[EAM (force field)] Ta2W4Mo [Cm]: lowest optical phonon at the zone centre (negative if imaginary) = 80.67 cm⁻¹
[hybrid DFT (HSE06)] Y2IrRh3Ge4 [P-4m2], neutral Y vacancy, 30-atom cell, from the pure elements (remark: doubtful: it includes the strain energy of another functional's geometry): formation energy = 4.3 eV
[SOGGA] SrSn2Ge2, (11-20)-oriented film, about 10 Å thick, orientation given in the ordered crystal's axes, with indium in place of the outermost tin: density of states within about 0.2 eV of the Fermi level = 0.400 states/eV per atom
[HSE06+D3] CaMgSbI [R-3m], ultrathin sheet, 2 ML: mean distance to the nearest neighbour = 2.988 Å, height between the outermost atoms = 25.51 Å, mean spacing of the layers = 14.51 Å
[DFT (r2SCAN)] Nb14WZn [P4/mmm], neutral vacancy on the Nb sublattice (V_Nb) (site 2 of 5), 32-atom simulation cell: density of states within about 0.4 eV of the Fermi level = 1.010 states/eV per atom
[HSE06+D3(BJ)] Al2TeSeS3 [Cm]: hole mass (harmonic mean over directions) = 0.311 m_e
[hybrid DFT (HSE06)] potassium difluorophosphate [Pnma], neutral interstitial O (O_i), 24-atom simulation cell: largest shift of a host atom = 0.608 Å
[DFT (PBEsol)] Cu3Au-type VPt3, Hf replacing vanadium (Hf_V), 1 in every 8 substituted: substitution energy = -2.2 eV
[DFT (PBEsol)] Heusler MnCo2Si [Fm-3m], Hf substituting for Co, 1 in 16: substitution energy = 2.2 eV
[hybrid DFT (HSE06)] Ca3LaNi8 [R3m], neutral vacancy on the Ca sublattice (V_Ca) (next to 1 Ca, 3 La and 12 Ni), vs. pure elements, 36 atoms/cell (remark: doubtful: it includes the strain energy of another functional's geometry): formation energy = -0.2 eV
[rVV10] Hf3SnSe8 [P2/m], sheet, 1 layer: work function = 5.9 eV
[PBEsol+U] CsVI3 [P63/mmc], (10-10) facet, 20.7-Å-thick slab (remark: not the ground state; doubtful: it includes the strain energy of another functional's geometry): surface energy = 0.1 J/m²
[SCAN] KIBr2 [R-3m]: calculated smallest direct gap = 2.312 eV
[mBEEF] Cr4CP3 [C2]: density of states within about 0.4 eV of the Fermi level = 0.625 states/eV per atom
[DFT (r2SCAN)] Fe6ZrGe4 [R-3m], (0001) surface, 6.6 Å film (remark: not the ground state): work function = 5.1 eV
[DFT (LDA)] ordered B3Al0.5In0.5Sb3As [Fmm2]: density of states within about 0.4 eV of the Fermi level = 0.106 states/eV per atom